DFT results

Fe5Rh3 (space group Cmmm); r2SCAN; interband ε2 at 3 eV: 21; interband ε2 at 5 eV: 6.9
Ni₈BaP₄ (space group I4/m); r2SCAN; interband ε2 at 3 eV: 9.4; interband ε2 at 5 eV: 5.1
Zn₂AgY₂ (space group C2/m); r2SCAN; interband ε2 at 0.5 eV: 106; interband ε2 at 0.75 eV: 67; interband ε2 at 1 eV: 46; interband ε2 at 1.25 eV: 32; interband ε2 at 1.5 eV: 21; interband ε2 at 2 eV: 11
Ru₄Ba₇O₁₅Br₂ (space group R3̄m); r2SCAN; interband ε2 at 3 eV: 1.8; interband ε2 at 5 eV: 3.5
SrYAu2 (space group P4/mmm); r2SCAN; interband ε2 at 3 eV: 10; interband ε2 at 5 eV: 5.8
La2Zn17 (space group R-3m); r2SCAN; interband ε2 at 3 eV: 14; interband ε2 at 5 eV: 6.2
Mg₈Y₃ (space group R3̄m); r2SCAN; interband ε2 at 0.5 eV: 49; interband ε2 at 0.75 eV: 39; interband ε2 at 1 eV: 42; interband ε2 at 1.25 eV: 28; interband ε2 at 1.5 eV: 23; interband ε2 at 2 eV: 19
Mg6InGa2 (space group Immm); r2SCAN; interband ε2 at 3 eV: 8.6; interband ε2 at 5 eV: 1.8
In₄IrY (space group Pmma); r2SCAN; interband ε2 at 3 eV: 15; interband ε2 at 5 eV: 7.8
ZnPtPdZr (space group F4̄3m); r2SCAN; interband ε2 at 3 eV: 11; interband ε2 at 5 eV: 13
VTi₅C₆ (space group C2/m); r2SCAN; interband ε2 at 3 eV: 18; interband ε2 at 5 eV: 11
SnGa₂In (space group P4/mmm); r2SCAN; interband ε2 at 0.5 eV: 151; interband ε2 at 0.75 eV: 79; interband ε2 at 1 eV: 49; interband ε2 at 1.25 eV: 34; interband ε2 at 1.5 eV: 37; interband ε2 at 2 eV: 19
Ga₂Nb₃TiN₂ (space group P3m1); r2SCAN; interband ε2 at 0.5 eV: 35; interband ε2 at 0.75 eV: 33; interband ε2 at 1 eV: 36; interband ε2 at 1.25 eV: 27; interband ε2 at 1.5 eV: 22; interband ε2 at 2 eV: 27
Mg2Pd2Au7 (space group Immm); r2SCAN; interband ε2 at 3 eV: 10; interband ε2 at 5 eV: 5.1
IrPd2Sn4 (space group R-3m); r2SCAN; interband ε2 at 0.5 eV: 28; interband ε2 at 0.75 eV: 24; interband ε2 at 1 eV: 32; interband ε2 at 1.25 eV: 27; interband ε2 at 1.5 eV: 17; interband ε2 at 2 eV: 20
discandium carbide (space group R3̄m); r2SCAN; interband ε2 at 3 eV: 5.7; interband ε2 at 5 eV: 6.5